Computed values

YAg4Al in F-43m by PBEsol -> arithmetic mean of the Voigt and Reuss shear moduli 41.37 GPa, modulus of elasticity (Hill average) 109.5 GPa, C<sub>11</sub> 143.9 GPa, C<sub>12</sub> 83.18 GPa, C<sub>44</sub> 50.90 GPa, Poisson's ratio ν<sub>H</sub> in the Hill approximation 0.324
Ti<sub>4</sub>As<sub>5</sub> in No. 87 by PET-OMat-S (machine-learned potential) -> arithmetic mean of the Voigt and Reuss shear moduli 49.08 GPa, modulus of elasticity (Hill average) 124.6 GPa, C<sub>11</sub> 175.0 GPa, C<sub>12</sub> 52.48 GPa, C<sub>13</sub> 29.18 GPa, C<sub>33</sub> 242.2 GPa
CdB<sub>2</sub>GeO<sub>6</sub> in No. 148 by PET-OMAD-S (machine-learned potential) -> arithmetic mean of the Voigt and Reuss shear moduli 69.41 GPa, modulus of elasticity (Hill average) 181.2 GPa, C<sub>11</sub> 338.7 GPa, C<sub>12</sub> 125.2 GPa, C<sub>13</sub> 97.71 GPa, C<sub>33</sub> 169.2 GPa
BaAuZn<sub>2</sub>Ga in No. 107 by MACE-MPA-0 (machine-learned potential) -> arithmetic mean of the Voigt and Reuss shear moduli 17.31 GPa, modulus of elasticity (Hill average) 46.04 GPa, C<sub>11</sub> 75.29 GPa, C<sub>12</sub> 20.87 GPa, C<sub>13</sub> 39.32 GPa, C<sub>33</sub> 56.05 GPa
AsCrF<sub>6</sub> in No. 148 by PET-OMat-S (machine-learned potential) -> arithmetic mean of the Voigt and Reuss shear moduli 27.78 GPa, modulus of elasticity (Hill average) 63.53 GPa, C<sub>11</sub> 62.46 GPa, C<sub>12</sub> -4.99 GPa, C<sub>13</sub> 23.34 GPa, C<sub>33</sub> 72.50 GPa
MnRuRhGe in No. 216 by MACE-MPA-0 (machine-learned potential) -> arithmetic mean of the Voigt and Reuss shear moduli 85.74 GPa, modulus of elasticity (Hill average) 229.2 GPa, C<sub>11</sub> 310.2 GPa, C<sub>12</sub> 195.1 GPa, C<sub>44</sub> 112.0 GPa, Poisson's ratio ν<sub>H</sub> in the Hill approximation 0.336
AlNbO<sub>4</sub> in No. 30 by PBEsol -> arithmetic mean of the Voigt and Reuss shear moduli 80.35 GPa, modulus of elasticity (Hill average) 212.6 GPa, Poisson's ratio ν<sub>H</sub> in the Hill approximation 0.323, polycrystalline longitudinal sound velocity 7.793 km/s, polycrystalline shear wave velocity 3.986 km/s
Ta<sub>3</sub>MoN<sub>2</sub> in No. 156 by PET-OMat-S (machine-learned potential) -> arithmetic mean of the Voigt and Reuss shear moduli 65.43 GPa, modulus of elasticity (Hill average) 180.6 GPa, C<sub>11</sub> 355.0 GPa, C<sub>12</sub> 164.4 GPa, C<sub>13</sub> 205.1 GPa, C<sub>33</sub> 417.2 GPa
BaCa<sub>2</sub>I<sub>2</sub>Br<sub>4</sub> in No. 5 by PBEsol -> arithmetic mean of the Voigt and Reuss shear moduli 5.58 GPa, modulus of elasticity (Hill average) 15.34 GPa, Γ-point frequency of the computational cell's topmost phonon branch 208.4 1/cm, alloy formation enthalpy from the P-31m parent compounds BaCa<sub>2</sub>Br<sub>6</sub> and BaCa<sub>2</sub>I<sub>6</sub> -1.383 meV/atom, Poisson's ratio ν<sub>H</sub> in the Hill approximation 0.375, polycrystalline longitudinal sound velocity 2.696 km/s
TaRuPtPd in No. 47 by PET-MAD-S 1.6 (machine-learned potential) -> arithmetic mean of the Voigt and Reuss shear moduli 128.4 GPa, modulus of elasticity (Hill average) 324.2 GPa, Poisson's ratio ν<sub>H</sub> in the Hill approximation 0.262, polycrystalline longitudinal sound velocity 4.980 km/s, polycrystalline shear wave velocity 2.828 km/s, Debye temperature from elastic constants 378.9 K
ZnSiS<sub>3</sub> in No. 148 by PBEsol -> arithmetic mean of the Voigt and Reuss shear moduli 21.76 GPa, modulus of elasticity (Hill average) 56.29 GPa, C<sub>11</sub> 192.5 GPa, C<sub>12</sub> 72.63 GPa, C<sub>13</sub> 10.20 GPa
MnRuP<sub>4</sub> in No. 10 by MACE-MPA-0 (machine-learned potential) -> arithmetic mean of the Voigt and Reuss shear moduli 112.4 GPa, modulus of elasticity (Hill average) 273.4 GPa, Poisson's ratio ν<sub>H</sub> in the Hill approximation 0.216, polycrystalline longitudinal sound velocity 7.486 km/s, polycrystalline shear wave velocity 4.503 km/s, Debye temperature from elastic constants 615.5 K
MnCo<sub>2</sub>Al<sub>3</sub> in No. 123 by PET-OMat-S (machine-learned potential) -> arithmetic mean of the Voigt and Reuss shear moduli 89.31 GPa, modulus of elasticity (Hill average) 225.4 GPa, C<sub>11</sub> 279.4 GPa, C<sub>12</sub> 101.7 GPa, C<sub>13</sub> 130.4 GPa, C<sub>33</sub> 170.3 GPa
YIn2AlN4 in Pm by PET-OMAD-S (machine-learned potential) -> arithmetic mean of the Voigt and Reuss shear moduli 47.79 GPa, modulus of elasticity (Hill average) 128.4 GPa, Poisson's ratio ν<sub>H</sub> in the Hill approximation 0.344, polycrystalline longitudinal sound velocity 5.925 km/s, polycrystalline shear wave velocity 2.891 km/s, Debye temperature from elastic constants 395.8 K
FrCsAgAlCl<sub>6</sub> in No. 216 by PET-MAD-S 1.6 (machine-learned potential) -> arithmetic mean of the Voigt and Reuss shear moduli 15.73 GPa, modulus of elasticity (Hill average) 40.42 GPa, C<sub>11</sub> 50.39 GPa, C<sub>12</sub> 21.82 GPa, C<sub>44</sub> 16.76 GPa, Poisson's ratio ν<sub>H</sub> in the Hill approximation 0.285
YAlO<sub>2</sub>S in No. 99 by PBEsol -> arithmetic mean of the Voigt and Reuss shear moduli 69.26 GPa, modulus of elasticity (Hill average) 175.6 GPa, C<sub>11</sub> 250.3 GPa, C<sub>12</sub> 111.2 GPa, C<sub>13</sub> 65.74 GPa